Within r2SCAN, cubic Rb₃Ba₄AgHf₄Nb₄O₂₄ in P-43m is found to have an atomic volume of 13.8 A^3/atom.

Within r2SCAN, hexagonal HoNbB₄ in P6/mmm is found to have an atomic volume of 10.3 A^3/atom.

Within r2SCAN, trigonal Al₂Si₇C₇N₂ in P3m1 is found to have an atomic volume of 10.4 A^3/atom.

rhombohedral Lu₂ZnS₄ in R-3m was studied in r2SCAN, where its atomic volume equals 22.5 A^3/atom.